NiPtCoRu3 (#99) / r2SCAN / mean density of states in a window of roughly ±0.2 eV centred on EF 1.147 states/eV per atom / spin polarization near the Fermi level -3.98 % / maximum atom-resolved spin moment 1.558 Bohr magnetons
Al4Cu5 (#139) / rSCAN / mean density of states in a window of roughly ±0.2 eV centred on EF 0.302 states/eV per atom
Au5Zn4Pb (P4/mmm) / vdW-DF-cx / mean density of states in a window of roughly ±0.2 eV centred on EF 0.268 states/eV per atom
NbMoCr2N2 (P4mm), -1% biaxial strain in the (001) plane / WC / mean density of states in a window of roughly ±0.2 eV centred on EF 0.412 states/eV per atom
Au2Rh2Pb4CN (#139) / HSE06 (remark: doubtful) / mean density of states in a window of roughly ±0.2 eV centred on EF 0.313 states/eV per atom
Y3TiO (Pm-3m), on the lattice of Y3ZrO / MS-PBEl / mean density of states in a window of roughly ±0.2 eV centred on EF 0.890 states/eV per atom / spin polarization near the Fermi level -19.06 % / maximum atom-resolved spin moment 1.393 Bohr magnetons
Ga3Ru4Mg (#166), at the lattice parameters of MgCo4Ga3 / r2SCAN / mean density of states in a window of roughly ±0.2 eV centred on EF 0.781 states/eV per atom
SnGe4C (#8), -1.5% strain applied along the [001] axis / LAK / mean density of states in a window of roughly ±0.2 eV centred on EF 0.082 states/eV per atom
GaW2C (#160) / LDA / mean density of states in a window of roughly ±0.2 eV centred on EF 0.608 states/eV per atom / avg. Fermi velocity vF 4.582 10⁵ m/s
TiMo4Ru (C2/m) / r²SCAN-L / mean density of states in a window of roughly ±0.2 eV centred on EF 0.792 states/eV per atom
B2 AlRh, +2% biaxial strain parallel to (110), zero out-of-plane strain / HSE06 / mean density of states in a window of roughly ±0.2 eV centred on EF 0.184 states/eV per atom / avg. Fermi velocity vF 7.905 10⁵ m/s
Ti2I5Br (Amm2), +3% biaxial strain in the (001) plane / LDA / mean density of states in a window of roughly ±0.2 eV centred on EF 1.150 states/eV per atom / energy relative to the unstrained structure 10.46 meV/atom / mean in-plane stress σ∥ (positive = tensile) 1.515 GPa